First-principles data

crystal  system  functional  remark  shortest bond from adsorbate O to surface Mo [Å]
MeOH adsorbed on bare Mo(110)  coverage 0.89 per nm², intact  RPBE  at best metastable, as a reacted form is lower in r2SCAN+rVV10  2.37